Relaxed structures from a DFT study of these cases:
- a 2-atom Mg cluster on bare TiN(100)
- a single Mg adatom on bare TiN(100)
- a 3-atom Mg cluster on bare TiN(100)
- a 4-atom Mg cluster on bare TiN(100)
- a 5-atom Mg cluster on bare TiN(100)
- a 6-atom Mg cluster on bare TiN(100)

They can include metastable forms and reference structures, such as a clean host or a free molecule. Learned potentials proposed many of the starting structures, and made any amorphous part.

A slab (Mg3N52Ti52), relaxed in PBEsol with the first 52 atoms held:
107
Lattice="10.77 0 0 0 10.77 0 0 0 24.9" pbc="T T F"
N 0 0 2
Ti 2.071 0.414 2
N 4.142 0.828 2
Ti 6.214 1.243 2
N 8.285 1.657 2
Ti 10.356 2.071 2
N 1.657 2.485 2
Ti 3.728 2.9 2
N 5.799 3.314 2
Ti 7.87 3.728 2
N 9.942 4.142 2
Ti 1.243 4.556 2
N 3.314 4.971 2
Ti 5.385 5.385 2
N 7.456 5.799 2
Ti 9.527 6.214 2
N 0.828 6.628 2
Ti 2.9 7.042 2
N 4.971 7.456 2
Ti 7.042 7.87 2
N 9.113 8.285 2
Ti 0.414 8.699 2
N 2.485 9.113 2
Ti 4.556 9.527 2
N 6.628 9.942 2
Ti 8.699 10.356 2
Ti 0 0 4.112
N 2.071 0.414 4.112
Ti 4.142 0.828 4.112
N 6.214 1.243 4.112
Ti 8.285 1.657 4.112
N 10.356 2.071 4.112
Ti 1.657 2.485 4.112
N 3.728 2.9 4.112
Ti 5.799 3.314 4.112
N 7.87 3.728 4.112
Ti 9.942 4.142 4.112
N 1.243 4.556 4.112
Ti 3.314 4.971 4.112
N 5.385 5.385 4.112
Ti 7.456 5.799 4.112
N 9.527 6.214 4.112
Ti 0.828 6.628 4.112
N 2.9 7.042 4.112
Ti 4.971 7.456 4.112
N 7.042 7.87 4.112
Ti 9.113 8.285 4.112
N 0.414 8.699 4.112
Ti 2.485 9.113 4.112
N 4.556 9.527 4.112
Ti 6.628 9.942 4.112
N 8.699 10.356 4.112
N 0 0 6.218
Ti 2.073 0.424 6.198
N 4.141 0.828 6.239
Ti 6.207 1.245 6.197
N 8.285 1.655 6.215
Ti 10.361 2.069 6.195
N 1.657 2.485 6.238
N 5.8 3.314 6.23
Ti 7.863 3.733 6.201
N 9.942 4.143 6.216
Ti 1.25 4.55 6.199
N 3.313 4.972 6.231
N 7.457 5.798 6.231
Ti 9.52 6.22 6.198
N 0.828 6.628 6.216
Ti 2.906 7.037 6.201
N 4.97 7.457 6.23
N 9.113 8.285 6.238
Ti 0.409 8.701 6.195
N 2.485 9.115 6.215
Ti 4.563 9.525 6.197
N 6.629 9.942 6.239
Ti 8.697 10.347 6.198
Ti 3.732 2.906 6.263
Ti 5.385 5.385 6.264
Ti 7.038 7.864 6.263
Ti 0 0 8.199
Ti 4.136 0.786 8.235
Ti 8.304 1.654 8.195
Ti 1.622 2.473 8.235
Ti 5.847 3.278 8.235
Ti 9.952 4.14 8.197
Ti 3.264 5.004 8.236
Ti 7.506 5.766 8.237
Ti 0.818 6.63 8.197
Ti 4.923 7.492 8.235
Ti 9.148 8.297 8.235
Ti 2.466 9.116 8.195
Ti 6.634 9.984 8.235
N 2.06 0.401 8.337
N 1.229 4.565 8.35
N 9.54 6.206 8.35
N 8.71 10.369 8.337
N 6.23 1.235 8.355
N 10.359 2.067 8.357
N 3.731 2.905 8.354
N 7.888 3.718 8.351
N 5.385 5.385 8.351
N 2.882 7.052 8.351
N 7.039 7.865 8.354
N 0.411 8.703 8.357
N 4.54 9.535 8.355
Mg 3.751 2.941 10.473
Mg 5.385 5.385 10.488
Mg 7.019 7.829 10.474

A slab (Mg4N52Ti52), relaxed in r2SCAN+rVV10 with the first 52 atoms held:
108
Lattice="10.77 0 0 0 10.77 0 0 0 24.9" pbc="T T F"
N 0 0 2
Ti 2.071 0.414 2
N 4.142 0.828 2
Ti 6.214 1.243 2
N 8.285 1.657 2
Ti 10.356 2.071 2
N 1.657 2.485 2
Ti 3.728 2.9 2
N 5.799 3.314 2
Ti 7.87 3.728 2
N 9.942 4.142 2
Ti 1.243 4.556 2
N 3.314 4.971 2
Ti 5.385 5.385 2
N 7.456 5.799 2
Ti 9.527 6.214 2
N 0.828 6.628 2
Ti 2.9 7.042 2
N 4.971 7.456 2
Ti 7.042 7.87 2
N 9.113 8.285 2
Ti 0.414 8.699 2
N 2.485 9.113 2
Ti 4.556 9.527 2
N 6.628 9.942 2
Ti 8.699 10.356 2
Ti 0 0 4.112
N 2.071 0.414 4.112
Ti 4.142 0.828 4.112
N 6.214 1.243 4.112
Ti 8.285 1.657 4.112
N 10.356 2.071 4.112
Ti 1.657 2.485 4.112
N 3.728 2.9 4.112
Ti 5.799 3.314 4.112
N 7.87 3.728 4.112
Ti 9.942 4.142 4.112
N 1.243 4.556 4.112
Ti 3.314 4.971 4.112
N 5.385 5.385 4.112
Ti 7.456 5.799 4.112
N 9.527 6.214 4.112
Ti 0.828 6.628 4.112
N 2.9 7.042 4.112
Ti 4.971 7.456 4.112
N 7.042 7.87 4.112
Ti 9.113 8.285 4.112
N 0.414 8.699 4.112
Ti 2.485 9.113 4.112
N 4.556 9.527 4.112
Ti 6.628 9.942 4.112
N 8.699 10.356 4.112
Ti 2.07 0.425 6.212
Ti 6.21 1.252 6.219
N 8.287 1.657 6.233
Ti 10.365 2.075 6.219
Ti 7.859 3.727 6.212
N 3.314 4.971 6.236
Ti 9.539 6.215 6.212
Ti 7.033 7.867 6.219
N 9.111 8.285 6.233
Ti 0.418 8.69 6.219
Ti 4.558 9.516 6.212
N 6.628 9.944 6.233
Ti 8.699 10.356 6.216
N 0 10.768 6.233
N 4.142 0.828 6.256
N 1.658 2.488 6.262
Ti 3.727 2.908 6.283
N 5.796 3.315 6.262
N 9.941 4.142 6.256
Ti 1.251 4.557 6.283
Ti 5.377 5.384 6.283
N 7.457 5.799 6.256
N 0.831 6.627 6.262
Ti 2.901 7.034 6.283
N 4.97 7.453 6.262
N 2.485 9.114 6.256
Ti 8.295 1.646 8.231
Ti 9.102 8.296 8.231
Ti 6.639 9.952 8.231
Ti 10.758 10.76 8.231
Ti 4.156 0.791 8.26
Ti 1.623 2.437 8.318
Ti 5.847 3.28 8.318
Ti 9.904 4.129 8.26
Ti 3.314 4.971 8.258
Ti 7.494 5.813 8.261
Ti 0.78 6.661 8.319
Ti 5.005 7.505 8.318
Ti 2.472 9.151 8.261
N 2.06 0.398 8.376
N 6.232 1.229 8.37
N 10.342 2.053 8.37
N 3.73 2.889 8.378
N 7.886 3.717 8.376
N 1.233 4.555 8.378
N 5.395 5.387 8.379
N 9.511 6.225 8.376
N 2.898 7.052 8.378
N 7.055 7.889 8.37
N 0.396 8.712 8.37
N 4.568 9.543 8.376
N 8.699 10.356 8.38
Mg 3.724 2.918 10.52
Mg 1.26 4.561 10.521
Mg 5.367 5.382 10.52
Mg 2.903 7.024 10.521

A slab (Mg4N52Ti52, net moment 1.2 μB), relaxed in r2SCAN+rVV10 with the first 52 atoms held:
108
Lattice="10.77 0 0 0 10.77 0 0 0 24.9" pbc="T T F"
N 0 0 2
Ti 2.071 0.414 2
N 4.142 0.828 2
Ti 6.214 1.243 2
N 8.285 1.657 2
Ti 10.356 2.071 2
N 1.657 2.485 2
Ti 3.728 2.9 2
N 5.799 3.314 2
Ti 7.87 3.728 2
N 9.942 4.142 2
Ti 1.243 4.556 2
N 3.314 4.971 2
Ti 5.385 5.385 2
N 7.456 5.799 2
Ti 9.527 6.214 2
N 0.828 6.628 2
Ti 2.9 7.042 2
N 4.971 7.456 2
Ti 7.042 7.87 2
N 9.113 8.285 2
Ti 0.414 8.699 2
N 2.485 9.113 2
Ti 4.556 9.527 2
N 6.628 9.942 2
Ti 8.699 10.356 2
Ti 0 0 4.112
N 2.071 0.414 4.112
Ti 4.142 0.828 4.112
N 6.214 1.243 4.112
Ti 8.285 1.657 4.112
N 10.356 2.071 4.112
Ti 1.657 2.485 4.112
N 3.728 2.9 4.112
Ti 5.799 3.314 4.112
N 7.87 3.728 4.112
Ti 9.942 4.142 4.112
N 1.243 4.556 4.112
Ti 3.314 4.971 4.112
N 5.385 5.385 4.112
Ti 7.456 5.799 4.112
N 9.527 6.214 4.112
Ti 0.828 6.628 4.112
N 2.9 7.042 4.112
Ti 4.971 7.456 4.112
N 7.042 7.87 4.112
Ti 9.113 8.285 4.112
N 0.414 8.699 4.112
Ti 2.485 9.113 4.112
N 4.556 9.527 4.112
Ti 6.628 9.942 4.112
N 8.699 10.356 4.112
Ti 2.082 0.419 6.219
Ti 10.35 2.074 6.216
N 5.8 3.312 6.246
Ti 1.244 4.559 6.218
Ti 5.387 5.376 6.217
N 7.457 5.799 6.25
Ti 2.893 7.043 6.21
N 4.971 7.458 6.236
Ti 7.051 7.869 6.209
Ti 0.409 8.691 6.214
N 2.485 9.114 6.233
Ti 4.561 9.543 6.219
Ti 8.689 10.362 6.218
N 0.001 10.769 6.236
N 4.145 0.831 6.256
Ti 6.212 1.249 6.285
N 8.281 1.657 6.259
N 1.658 2.484 6.258
Ti 3.733 2.89 6.285
Ti 7.869 3.724 6.285
N 9.942 4.141 6.253
N 3.313 4.971 6.259
Ti 9.526 6.208 6.289
N 0.826 6.628 6.259
N 9.114 8.285 6.26
N 6.627 9.943 6.264
Ti 4.956 7.46 8.231
Ti 2.48 9.108 8.23
Ti 0.018 10.764 8.233
Ti 4.116 0.779 8.31
Ti 8.326 1.618 8.309
Ti 1.637 2.477 8.278
Ti 5.788 3.352 8.274
Ti 9.98 4.119 8.278
Ti 3.296 5.007 8.28
Ti 7.417 5.839 8.276
Ti 0.856 6.64 8.282
Ti 9.124 8.325 8.28
Ti 6.629 9.896 8.283
N 2.064 0.394 8.369
N 6.215 1.246 8.366
N 10.372 2.061 8.386
N 3.733 2.901 8.391
N 7.868 3.73 8.382
N 1.241 4.558 8.352
N 5.378 5.409 8.36
N 9.524 6.21 8.387
N 2.895 7.045 8.39
N 7.027 7.878 8.378
N 0.424 8.713 8.356
N 4.546 9.512 8.366
N 8.716 10.343 8.374
Mg 6.236 1.215 10.515
Mg 3.771 2.862 10.534
Mg 7.841 3.702 10.533
Mg 9.51 6.173 10.518

A slab (Mg4N52Ti52), relaxed in RPBE with the first 52 atoms held:
108
Lattice="10.77 0 0 0 10.77 0 0 0 24.9" pbc="T T F"
N 0 0 2
Ti 2.071 0.414 2
N 4.142 0.828 2
Ti 6.214 1.243 2
N 8.285 1.657 2
Ti 10.356 2.071 2
N 1.657 2.485 2
Ti 3.728 2.9 2
N 5.799 3.314 2
Ti 7.87 3.728 2
N 9.942 4.142 2
Ti 1.243 4.556 2
N 3.314 4.971 2
Ti 5.385 5.385 2
N 7.456 5.799 2
Ti 9.527 6.214 2
N 0.828 6.628 2
Ti 2.9 7.042 2
N 4.971 7.456 2
Ti 7.042 7.87 2
N 9.113 8.285 2
Ti 0.414 8.699 2
N 2.485 9.113 2
Ti 4.556 9.527 2
N 6.628 9.942 2
Ti 8.699 10.356 2
Ti 0 0 4.112
N 2.071 0.414 4.112
Ti 4.142 0.828 4.112
N 6.214 1.243 4.112
Ti 8.285 1.657 4.112
N 10.356 2.071 4.112
Ti 1.657 2.485 4.112
N 3.728 2.9 4.112
Ti 5.799 3.314 4.112
N 7.87 3.728 4.112
Ti 9.942 4.142 4.112
N 1.243 4.556 4.112
Ti 3.314 4.971 4.112
N 5.385 5.385 4.112
Ti 7.456 5.799 4.112
N 9.527 6.214 4.112
Ti 0.828 6.628 4.112
N 2.9 7.042 4.112
Ti 4.971 7.456 4.112
N 7.042 7.87 4.112
Ti 9.113 8.285 4.112
N 0.414 8.699 4.112
Ti 2.485 9.113 4.112
N 4.556 9.527 4.112
Ti 6.628 9.942 4.112
N 8.699 10.356 4.112
Ti 2.069 0.424 6.257
N 4.142 0.828 6.297
Ti 6.211 1.249 6.265
N 8.287 1.657 6.27
Ti 10.363 2.073 6.265
N 1.658 2.488 6.302
Ti 3.728 2.907 6.333
N 5.797 3.315 6.302
Ti 7.861 3.726 6.257
N 9.941 4.142 6.297
Ti 1.25 4.557 6.333
N 3.314 4.971 6.28
Ti 5.377 5.384 6.333
N 7.457 5.799 6.298
Ti 9.537 6.215 6.257
N 0.831 6.627 6.302
Ti 2.9 7.034 6.333
N 4.97 7.454 6.302
Ti 7.035 7.868 6.265
N 9.111 8.285 6.27
Ti 0.416 8.692 6.265
N 2.485 9.113 6.297
Ti 4.559 9.518 6.257
N 6.628 9.944 6.27
Ti 8.699 10.356 6.261
N -0.001 10.768 6.27
Ti 4.155 0.792 8.329
Ti 8.294 1.646 8.297
Ti 9.905 4.13 8.328
Ti 3.314 4.971 8.327
Ti 7.492 5.811 8.329
Ti 9.104 8.296 8.297
Ti 2.473 9.149 8.328
Ti 6.639 9.951 8.297
Ti 10.759 10.761 8.297
Ti 1.624 2.439 8.383
Ti 5.845 3.281 8.383
Ti 0.783 6.661 8.383
Ti 5.004 7.502 8.383
N 2.061 0.4 8.47
N 6.23 1.229 8.461
N 10.342 2.054 8.461
N 3.73 2.89 8.471
N 7.885 3.717 8.47
N 1.233 4.555 8.471
N 5.394 5.387 8.471
N 9.513 6.224 8.47
N 2.898 7.052 8.471
N 7.055 7.887 8.461
N 0.397 8.712 8.461
N 4.567 9.541 8.47
N 8.699 10.356 8.468
Mg 3.727 2.906 10.673
Mg 1.249 4.558 10.673
Mg 5.379 5.385 10.673
Mg 2.9 7.036 10.673

A slab (Mg4N52Ti52), relaxed in PBEsol with the first 52 atoms held:
108
Lattice="10.77 0 0 0 10.77 0 0 0 24.9" pbc="T T F"
N 0 0 2
Ti 2.071 0.414 2
N 4.142 0.828 2
Ti 6.214 1.243 2
N 8.285 1.657 2
Ti 10.356 2.071 2
N 1.657 2.485 2
Ti 3.728 2.9 2
N 5.799 3.314 2
Ti 7.87 3.728 2
N 9.942 4.142 2
Ti 1.243 4.556 2
N 3.314 4.971 2
Ti 5.385 5.385 2
N 7.456 5.799 2
Ti 9.527 6.214 2
N 0.828 6.628 2
Ti 2.9 7.042 2
N 4.971 7.456 2
Ti 7.042 7.87 2
N 9.113 8.285 2
Ti 0.414 8.699 2
N 2.485 9.113 2
Ti 4.556 9.527 2
N 6.628 9.942 2
Ti 8.699 10.356 2
Ti 0 0 4.112
N 2.071 0.414 4.112
Ti 4.142 0.828 4.112
N 6.214 1.243 4.112
Ti 8.285 1.657 4.112
N 10.356 2.071 4.112
Ti 1.657 2.485 4.112
N 3.728 2.9 4.112
Ti 5.799 3.314 4.112
N 7.87 3.728 4.112
Ti 9.942 4.142 4.112
N 1.243 4.556 4.112
Ti 3.314 4.971 4.112
N 5.385 5.385 4.112
Ti 7.456 5.799 4.112
N 9.527 6.214 4.112
Ti 0.828 6.628 4.112
N 2.9 7.042 4.112
Ti 4.971 7.456 4.112
N 7.042 7.87 4.112
Ti 9.113 8.285 4.112
N 0.414 8.699 4.112
Ti 2.485 9.113 4.112
N 4.556 9.527 4.112
Ti 6.628 9.942 4.112
N 8.699 10.356 4.112
Ti 2.07 0.424 6.193
N 4.142 0.827 6.235
Ti 6.21 1.249 6.199
N 8.286 1.657 6.214
Ti 10.362 2.075 6.199
N 1.656 2.487 6.236
N 5.798 3.313 6.236
Ti 7.861 3.727 6.193
N 9.94 4.143 6.235
N 3.314 4.971 6.215
N 7.458 5.799 6.236
Ti 9.537 6.215 6.193
N 0.83 6.629 6.236
N 4.971 7.455 6.236
Ti 7.035 7.867 6.199
N 9.112 8.285 6.214
Ti 0.418 8.693 6.199
N 2.486 9.115 6.236
Ti 4.558 9.518 6.193
N 6.628 9.943 6.214
Ti 8.699 10.356 6.197
N -0.001 10.769 6.214
Ti 3.727 2.907 6.258
Ti 1.25 4.558 6.258
Ti 5.377 5.384 6.258
Ti 2.901 7.034 6.258
Ti 4.155 0.791 8.22
Ti 8.294 1.646 8.195
Ti 9.904 4.129 8.22
Ti 3.314 4.971 8.213
Ti 7.494 5.812 8.22
Ti 9.104 8.296 8.196
Ti 2.472 9.151 8.22
Ti 6.639 9.951 8.195
Ti 10.759 10.761 8.196
N 6.23 1.23 8.345
N 10.342 2.054 8.345
Ti 1.623 2.438 8.259
N 3.729 2.891 8.348
Ti 5.847 3.28 8.26
N 1.234 4.555 8.348
N 5.393 5.386 8.348
Ti 0.781 6.661 8.259
N 2.898 7.05 8.348
Ti 5.004 7.504 8.259
N 7.055 7.887 8.345
N 0.398 8.712 8.345
N 8.699 10.356 8.348
N 2.061 0.4 8.351
N 7.884 3.718 8.351
N 9.513 6.224 8.351
N 4.567 9.541 8.351
Mg 3.724 2.918 10.484
Mg 1.261 4.56 10.483
Mg 5.367 5.38 10.483
Mg 2.904 7.023 10.483

A slab (Mg5N52Ti52, net moment 0.8 μB), relaxed in r2SCAN+rVV10 with the first 52 atoms held:
109
Lattice="10.77 0 0 0 10.77 0 0 0 24.9" pbc="T T F"
N 0 0 2
Ti 2.071 0.414 2
N 4.142 0.828 2
Ti 6.214 1.243 2
N 8.285 1.657 2
Ti 10.356 2.071 2
N 1.657 2.485 2
Ti 3.728 2.9 2
N 5.799 3.314 2
Ti 7.87 3.728 2
N 9.942 4.142 2
Ti 1.243 4.556 2
N 3.314 4.971 2
Ti 5.385 5.385 2
N 7.456 5.799 2
Ti 9.527 6.214 2
N 0.828 6.628 2
Ti 2.9 7.042 2
N 4.971 7.456 2
Ti 7.042 7.87 2
N 9.113 8.285 2
Ti 0.414 8.699 2
N 2.485 9.113 2
Ti 4.556 9.527 2
N 6.628 9.942 2
Ti 8.699 10.356 2
Ti 0 0 4.112
N 2.071 0.414 4.112
Ti 4.142 0.828 4.112
N 6.214 1.243 4.112
Ti 8.285 1.657 4.112
N 10.356 2.071 4.112
Ti 1.657 2.485 4.112
N 3.728 2.9 4.112
Ti 5.799 3.314 4.112
N 7.87 3.728 4.112
Ti 9.942 4.142 4.112
N 1.243 4.556 4.112
Ti 3.314 4.971 4.112
N 5.385 5.385 4.112
Ti 7.456 5.799 4.112
N 9.527 6.214 4.112
Ti 0.828 6.628 4.112
N 2.9 7.042 4.112
Ti 4.971 7.456 4.112
N 7.042 7.87 4.112
Ti 9.113 8.285 4.112
N 0.414 8.699 4.112
Ti 2.485 9.113 4.112
N 4.556 9.527 4.112
Ti 6.628 9.942 4.112
N 8.699 10.356 4.112
Ti 6.218 1.247 6.206
N 1.656 2.485 6.249
Ti 3.722 2.894 6.212
N 9.942 4.141 6.238
Ti 5.398 5.387 6.21
Ti 2.892 7.044 6.211
N 4.97 7.458 6.233
Ti 7.047 7.859 6.216
Ti 0.417 8.693 6.219
Ti 4.548 9.531 6.212
N 6.627 9.939 6.232
Ti 8.704 10.363 6.21
Ti 2.064 0.415 6.282
N 4.142 0.827 6.253
N 8.284 1.66 6.258
Ti 10.355 2.07 6.274
N 5.8 3.315 6.257
Ti 7.876 3.734 6.28
Ti 1.236 4.558 6.278
N 3.316 4.972 6.253
N 7.46 5.798 6.261
Ti 9.525 6.207 6.281
N 0.827 6.625 6.26
N 9.113 8.284 6.255
N 2.485 9.115 6.257
N 0.001 10.769 6.252
Ti 4.968 7.469 8.231
Ti 6.619 9.925 8.228
Ti 4.184 0.821 8.269
Ti 8.242 1.609 8.302
Ti 1.698 2.494 8.286
Ti 5.76 3.306 8.264
Ti 9.942 4.13 8.266
Ti 3.356 4.992 8.258
Ti 7.413 5.832 8.322
Ti 0.854 6.669 8.315
Ti 9.099 8.313 8.263
Ti 2.502 9.094 8.28
Ti 10.747 10.725 8.29
N 2.075 0.426 8.392
N 6.201 1.225 8.371
N 10.352 2.061 8.361
N 3.751 2.905 8.359
N 7.866 3.723 8.374
N 1.254 4.558 8.383
N 5.372 5.396 8.373
N 9.525 6.216 8.371
N 2.914 7.059 8.372
N 7.023 7.881 8.364
N 0.414 8.698 8.362
N 4.572 9.519 8.354
N 8.685 10.339 8.376
Mg 2.017 0.415 10.531
Mg 10.292 1.994 10.527
Mg 7.886 3.748 10.522
Mg 1.207 4.542 10.526
Mg 9.524 6.238 10.528

A slab (Mg5N52Ti52), relaxed in r2SCAN+rVV10 with the first 52 atoms held:
109
Lattice="10.77 0 0 0 10.77 0 0 0 24.9" pbc="T T F"
N 0 0 2
Ti 2.071 0.414 2
N 4.142 0.828 2
Ti 6.214 1.243 2
N 8.285 1.657 2
Ti 10.356 2.071 2
N 1.657 2.485 2
Ti 3.728 2.9 2
N 5.799 3.314 2
Ti 7.87 3.728 2
N 9.942 4.142 2
Ti 1.243 4.556 2
N 3.314 4.971 2
Ti 5.385 5.385 2
N 7.456 5.799 2
Ti 9.527 6.214 2
N 0.828 6.628 2
Ti 2.9 7.042 2
N 4.971 7.456 2
Ti 7.042 7.87 2
N 9.113 8.285 2
Ti 0.414 8.699 2
N 2.485 9.113 2
Ti 4.556 9.527 2
N 6.628 9.942 2
Ti 8.699 10.356 2
Ti 0 0 4.112
N 2.071 0.414 4.112
Ti 4.142 0.828 4.112
N 6.214 1.243 4.112
Ti 8.285 1.657 4.112
N 10.356 2.071 4.112
Ti 1.657 2.485 4.112
N 3.728 2.9 4.112
Ti 5.799 3.314 4.112
N 7.87 3.728 4.112
Ti 9.942 4.142 4.112
N 1.243 4.556 4.112
Ti 3.314 4.971 4.112
N 5.385 5.385 4.112
Ti 7.456 5.799 4.112
N 9.527 6.214 4.112
Ti 0.828 6.628 4.112
N 2.9 7.042 4.112
Ti 4.971 7.456 4.112
N 7.042 7.87 4.112
Ti 9.113 8.285 4.112
N 0.414 8.699 4.112
Ti 2.485 9.113 4.112
N 4.556 9.527 4.112
Ti 6.628 9.942 4.112
N 8.699 10.356 4.112
Ti 2.07 0.425 6.211
Ti 6.21 1.251 6.218
N 8.287 1.657 6.232
Ti 10.364 2.075 6.218
Ti 7.859 3.727 6.211
N 3.314 4.971 6.241
Ti 9.539 6.215 6.211
Ti 7.034 7.867 6.218
N 9.111 8.285 6.232
Ti 0.418 8.691 6.218
Ti 4.558 9.516 6.211
N 6.628 9.943 6.232
Ti 8.699 10.356 6.216
N 0 10.768 6.232
N 4.142 0.829 6.255
N 1.658 2.488 6.262
Ti 3.726 2.915 6.283
N 5.796 3.314 6.262
N 9.942 4.143 6.255
Ti 1.258 4.558 6.283
Ti 5.37 5.383 6.283
N 7.455 5.799 6.255
N 0.831 6.627 6.262
Ti 2.901 7.027 6.283
N 4.97 7.453 6.262
N 2.486 9.112 6.255
Ti 8.295 1.647 8.23
Ti 9.103 8.295 8.23
Ti 6.638 9.952 8.229
Ti 10.76 10.76 8.23
Ti 4.155 0.791 8.255
Ti 1.625 2.439 8.311
Ti 5.845 3.282 8.311
Ti 9.904 4.13 8.255
Ti 3.314 4.971 8.295
Ti 7.494 5.812 8.255
Ti 0.783 6.66 8.311
Ti 5.003 7.502 8.311
Ti 2.473 9.151 8.256
N 2.06 0.399 8.378
N 6.231 1.229 8.371
N 10.342 2.054 8.372
N 3.732 2.881 8.385
N 7.885 3.717 8.378
N 1.224 4.553 8.385
N 5.404 5.389 8.385
N 9.512 6.224 8.378
N 2.896 7.061 8.385
N 7.056 7.888 8.371
N 0.397 8.713 8.371
N 4.567 9.542 8.378
N 8.699 10.356 8.379
Mg 3.723 2.929 10.541
Mg 1.272 4.562 10.541
Mg 5.355 5.38 10.541
Mg 2.905 7.013 10.541
Mg 3.314 4.971 12.812

A slab (Mg5N52Ti52), relaxed in RPBE with the first 52 atoms held:
109
Lattice="10.77 0 0 0 10.77 0 0 0 24.9" pbc="T T F"
N 0 0 2
Ti 2.071 0.414 2
N 4.142 0.828 2
Ti 6.214 1.243 2
N 8.285 1.657 2
Ti 10.356 2.071 2
N 1.657 2.485 2
Ti 3.728 2.9 2
N 5.799 3.314 2
Ti 7.87 3.728 2
N 9.942 4.142 2
Ti 1.243 4.556 2
N 3.314 4.971 2
Ti 5.385 5.385 2
N 7.456 5.799 2
Ti 9.527 6.214 2
N 0.828 6.628 2
Ti 2.9 7.042 2
N 4.971 7.456 2
Ti 7.042 7.87 2
N 9.113 8.285 2
Ti 0.414 8.699 2
N 2.485 9.113 2
Ti 4.556 9.527 2
N 6.628 9.942 2
Ti 8.699 10.356 2
Ti 0 0 4.112
N 2.071 0.414 4.112
Ti 4.142 0.828 4.112
N 6.214 1.243 4.112
Ti 8.285 1.657 4.112
N 10.356 2.071 4.112
Ti 1.657 2.485 4.112
N 3.728 2.9 4.112
Ti 5.799 3.314 4.112
N 7.87 3.728 4.112
Ti 9.942 4.142 4.112
N 1.243 4.556 4.112
Ti 3.314 4.971 4.112
N 5.385 5.385 4.112
Ti 7.456 5.799 4.112
N 9.527 6.214 4.112
Ti 0.828 6.628 4.112
N 2.9 7.042 4.112
Ti 4.971 7.456 4.112
N 7.042 7.87 4.112
Ti 9.113 8.285 4.112
N 0.414 8.699 4.112
Ti 2.485 9.113 4.112
N 4.556 9.527 4.112
Ti 6.628 9.942 4.112
N 8.699 10.356 4.112
Ti 2.064 0.416 6.33
N 4.142 0.827 6.295
Ti 6.218 1.245 6.25
N 8.284 1.659 6.3
Ti 10.357 2.07 6.327
N 1.657 2.486 6.293
Ti 3.723 2.896 6.258
N 5.8 3.314 6.299
Ti 7.876 3.733 6.329
N 9.942 4.141 6.282
Ti 1.236 4.558 6.327
N 3.316 4.973 6.293
Ti 5.397 5.388 6.255
N 7.459 5.798 6.302
Ti 9.525 6.206 6.331
N 0.827 6.626 6.302
Ti 2.893 7.045 6.257
N 4.97 7.458 6.27
Ti 7.046 7.862 6.263
N 9.113 8.283 6.296
Ti 0.417 8.693 6.265
N 2.485 9.115 6.3
Ti 4.549 9.53 6.257
N 6.627 9.939 6.27
Ti 8.703 10.361 6.255
N 0 10.768 6.293
Ti 4.18 0.821 8.336
Ti 5.762 3.306 8.332
Ti 9.944 4.128 8.334
Ti 3.352 4.991 8.324
Ti 4.968 7.467 8.297
Ti 9.101 8.313 8.332
Ti 6.62 9.927 8.294
Ti 8.246 1.612 8.371
Ti 1.695 2.492 8.357
Ti 7.417 5.83 8.389
Ti 0.854 6.665 8.382
Ti 2.5 9.096 8.351
N 4.571 9.52 8.446
Ti 10.749 10.729 8.354
N 2.074 0.425 8.486
N 6.201 1.227 8.464
N 10.353 2.061 8.458
N 3.749 2.904 8.457
N 7.867 3.723 8.465
N 1.253 4.558 8.476
N 5.374 5.395 8.468
N 9.525 6.214 8.46
N 2.914 7.056 8.467
N 7.024 7.881 8.456
N 0.414 8.699 8.456
N 8.686 10.34 8.468
Mg 2.018 0.385 10.709
Mg 10.275 1.972 10.688
Mg 7.891 3.756 10.669
Mg 1.19 4.532 10.686
Mg 9.514 6.259 10.674
